DFT results

monoclinic Sc<sub>5</sub>S<sub>7</sub> in No. 12, O<sub>S</sub> center (site 4 of 4), on 1 of 21 sublattice sites; LDA (remark: doubtful: it includes the strain energy of another functional's geometry); substitution energy: -1.70 eV
Ti2Mo3 in R-3m, (11-20) surface, 13.2 Å film; rVV10; density of states within about 0.2 eV of the Fermi level: 1.038 states/eV per atom